Within DFT-r2SCAN, glide on (111) with slip vector 1/6[11-2] in gallium(III) arsenide (space group No. 216) (glide set, biaxially compressed by 2% parallel to the slip plane) is found to have a slip vector length of 2.268 Å.
Within r2SCAN + T-matrix and Boltzmann transport, an Y dopant on a Si site (Y_Si) in β-silicon nitride (space group No. 176) (defects of charge -1 at 1 × 10²⁰ cm⁻³, no scattering by free electrons or holes) (remark: this method missed its lab check on dopants that give free carriers; the defect's scattering is probably a little low; this method makes the pure crystal's conductivity far too high) is found to have a mean phonon-defect scattering rate from the force-constant change alone (2 THz) of 4.1 ns⁻¹, a mean phonon-defect scattering rate from the force-constant change alone (3 THz) of 59 ns⁻¹, a mean phonon-defect scattering rate from the force-constant change alone (4 THz) of 220 ns⁻¹, a mean phonon-defect scattering rate from the force-constant change alone (6 THz) of 260 ns⁻¹, a mean phonon-defect scattering rate from the force-constant change alone (8 THz) of 190 ns⁻¹ and a mean phonon-defect scattering rate from the force-constant change alone (12 THz) of 140 ns⁻¹.
the dissociation of adsorbed HCN into adsorbed CN and H on the N/Ti-terminated TiN(100) surface was studied in optB88-vdW//rev-vdW-DF2 (remark: the same calculation in rev-vdW-DF2 missed its lab check), where its activation barrier from the adsorbed reactant equals 0.84 eV and its energy of the transition state relative to the gas-phase reactant equals 0.12 eV.
Within rev-vdW-DF2//r2SCAN+rVV10, the reaction O-Hf(C5H5)(NMe2)2* + iPrOH → O-Hf(C5H5)(NMe2)(OiPr)* + HNMe2 (co-reactant's ligand exchange; following O-H* + HfCp(NMe2)3 → O-Hf(C5H5)(NMe2)2* + HNMe2; the grafted Hf is bonded to one O of the surface) on hydroxylated α-cristobalite SiO2(101) with 4.9 single silanols per nm² (surface cell area 1.63 nm²) (remark: not checked against measurements) is found to have an adsorption energy before reaction (negative if bound) of -0.90 eV and a reaction energy (from the separated reactants to the separated products, at the best site found) of -0.83 eV.
Within ωB97M-V//ωB97X-D3(BJ), gaseous GeMeCl (name: chloro(methyl)germanium) is found to have a change in the cation's energy on relaxing from the neutral's geometry of -0.34 eV and a change in the anion's energy on relaxing from the neutral's geometry of -0.18 eV.
Within ωB97M-V/SMD//B3LYP-D4, the second activated complex formed as HBr splits the indium–nitrogen bond of InCl2(H2O)-NH2 (a cluster mimicking InN) in aqueous solution (3 further explicit waters, etchant at 1 mol/L, its parts already together, a path on which the metal first binds the new group; at this point: In-N breaks) is found to have a In-N Wiberg bond order (bond to the leaving group) of 0.09, an intrinsic atomic orbital charge on the central In of 1.14 e and an intrinsic atomic orbital charge on the leaving N of -0.84 e.
a neutral Mg atom interacting with a neutral In atom in vacuum (lowest-energy state found, with respect to the isolated atoms) was studied in scalar-relativistic MP2 (remark: not checked against measurements), where its interaction energy (0.2 Å apart) equals 10559.8 eV, its interaction energy (0.25 Å apart) equals 6492.9 eV, its interaction energy (0.3 Å apart) equals 4292.4 eV, its interaction energy (0.35 Å apart) equals 2996.6 eV, its interaction energy (0.4 Å apart) equals 2135.5 eV and its interaction energy (0.45 Å apart) equals 1536.1 eV.
Within r2SCAN+rVV10, one Rh atom on free-standing monolayer 1H-MoS2 with two S vacancies, one in each face and as close as they can be, at 4% biaxial tension (remark: not checked against measurements; may not be converged; leaving the opening costs more) is found to have a barrier to pass through the sheet from where it lands of 0.41 eV and a barrier to pass through the sheet from its deepest site of 0.52 eV.